Simulation summary

r2SCAN meta-GGA run on zinc-blende AlAs (space group F-43m), C on As's site next to interstitial H, charge -2, atom: Al with 1 H at 1.79 Å, 1 C at 2.02 Å, 3 As at 2.53 to 2.74 Å and 1 Al at 2.79 Å, 1.8 Å from the defect finished: Bader charge of Al (ground state) = 2.11 e, change in the Bader charge of Al (from the perfect crystal) = 0.12 e
r2SCAN on r2SCAN+rVV10 geometries run on bare α-quartz SiO2(0001), closed by siloxane bridges, Al atom (bonded to 3 Cl, and to O of the surface) of intact adsorbed AlCl3, coverage 0.70 per nm² finished: Bader charge of Al (ground state) = 2.40 e, Bader charge of Al (with the core hole, counting its charge) = 2.60 e, adsorbate's gain of Bader electrons with the core hole (which overstates the charge transfer) = 0.13
r2SCAN meta-GGA run on metal-insulator-metal stack (monoclinic HfO₂(001), Ti₃AlC(001) electrodes), Al atom (bonded to 11 Ti at 2.81 to 2.97 Å; 3.1 Å from the defect's centre; 4.1 Å into the electrode from the electrode's other outer plane) at a Ti vacancy (4.1 Å into the electrode from the electrode's outer plane) in a stack (remark: one small model of the interface; the stack's own moments are left out) finished: Bader charge of Al (ground state) = -1.21 e
r2SCAN on r2SCAN+rVV10 geometries run on clean amorphous Al₂O₃ surface, surface Al atom (bonded to 4 O, and to N of the adsorbate; 1.2 Å below the adsorbate-free surface's top heavy atom) beside intact adsorbed pyridine, 0.90 nm⁻² coverage (remark: one small patch, and a learned potential made the glass; a bond of the surface opens) finished: Bader charge of Al (ground state) = 2.48 e, Bader charge of Al (with the core hole, counting its charge) = 2.93 e